Within DFT (PBEsol), Pd substituting for Ir in TiFeIrIn (F-43m) (1 in 8) is found to have a density of states within about 0.4 eV of the Fermi level of 0.466 states/eV per atom, a spin polarisation near the Fermi level of 4.98 %, a net spin moment of the cell of 0.758 μB and a largest spin moment on one atom of 0.540 μB. Sr2Y2Au2Se3S3 (Pm) was studied in hybrid DFT (HSE06), where its density equals 5.949 g/cm³, its mean distance to the nearest neighbour equals 2.722 Å, its lattice constant a equals 8.415 Å, its lattice constant b equals 4.077 Å, its lattice constant c equals 9.076 Å and its β of the conventional cell equals 104.5 °. Ge_N in 3R beta-CuCNS (substitution level 1/13) was studied in r2SCAN+rVV10 (remark: doubtful: it includes the strain energy of another functional's geometry), where its substitution energy equals 3.7 eV. Within r2SCAN+D4, neutral V_F in CsClF2 (R-3m) (32-atom host supercell) is found to have a computed widest gap near the Fermi level of 2.030 eV and a computed gap between filled and empty levels of 2.030 eV. ScPd (Cmcm) was studied in r2SCAN+D3(BJ)-ATM, where its computed band gap equals 0.0 eV. Measurements on ScPd (CsCl type, Pm-3m) find a band gap of 0 eV (a metal, no gap). Within r2SCAN+rVV10, Pb_Co in double perovskite La2FeCoO6 (R-3) (substitution level 1/4) is found to have a net spin moment of the cell of 27 μB and a largest spin moment on one atom of 3.909 μB. Within hybrid DFT (HSE06), LiSbO3(11-20) surface (R-3c) (film thickness 10.4 Å) is found to have a surface energy of 1.6 J/m². The (11-20) surface of CoAs2O6 (P-31m) (4.8 Å film) was studied in hybrid DFT (HSE06) (remark: not the ground state), where its net magnetic moment equals 0.3 μB per atom. Nb10FeCo (I4/mmm) was studied in PET-OMat-S (machine-learned potential), where its transverse speed of sound in a polycrystal equals 1.748 km/s and its elastic Debye temperature equals 229.7 K. Ti3Ru4Al(100) surface (I4/mmm) (film thickness 4.3 Å) was studied in r2SCAN+D3(BJ)-ATM, where its computed band gap equals 0.0 eV. Sr4IrO6 (R-3c) was studied in N12, where its largest spin moment on one atom equals 0.569 μB. Within DFT (r2SCAN), neutral V_Ga in InGa2AlSb4 (P-4m2) (32-atom host supercell) (remark: doubtful) is found to have a net spin moment of the cell of 0.196 μB and a largest spin moment on one atom of 0.020 μB. The (10-10) surface of CaZnSn (P63mc) (12.0 Å film) was studied in DFT (r2SCAN), where its computed band gap equals 0.0 eV. Pd5Zn2Si (Pbam) was studied in HSE12s, where its computed band gap equals 0.0 eV. Ga_Ge in Ag2ZnGeTe4 (I-4) (substitution level 1/4) was studied in BEEF-vdW (remark: doubtful: it includes the strain energy of another functional's geometry), where its substitution energy equals -0.5 eV. Within HISS, neutral Te_Ni in NiTeO2 (R-3m) (32-atom host supercell) (remark: doubtful) is found to have a net spin moment of the cell of 1.291 μB. Pb5SnSe5S (Pm) was studied in PET-OMat-S (machine-learned potential), where its formation energy equals -0.5 eV per atom. Within hybrid DFT (HSE06), InCdBr3(010) surface (Pnma) (film thickness 8.1 Å) is found to have a computed smallest direct gap of 3.847 eV. Within r2SCAN+SOC, Hf4CuGa(101) surface (P4/mcc) (film thickness 8.1 Å) is found to have a density of states within about 0.2 eV of the Fermi level of 0.925 states/eV per atom. Within hybrid DFT (HSE06), AgCu2AsS4 (Pmn21) is found to have a computed band gap of 1.6 eV. Within MS-B86bl, SmRh2Si2 (Fmmm) is found to have a computed band gap of 0.0 eV. IrCoGe4(101) surface (P4/mmm) (film thickness 13.3 Å) was studied in DFT (r2SCAN), where its density of states within about 0.2 eV of the Fermi level equals 0.441 states/eV per atom. PtIn5 (P21/m) was studied in BEEF-vdW (remark: doubtful: it includes the strain energy of another functional's geometry), where its formation energy equals -0.1 eV per atom. CaMgAu4In2 (R-3m) was studied in DFT (PBEsol), where its formation energy equals -0.5 eV per atom.